We ran r2SCAN+rVV10 on the SiH4 adsorption complex on clean W(110) (undissociated, 0.88 molecules/nm²) (remark: partly dissociated, with a bond stretched by over 18%; at best metastable, as a reacted form is lower in r2SCAN+rVV10) and found that its Q_Bader(adsorbate), net is -0.73 e and its ΔΦ_ads is -0.24 eV.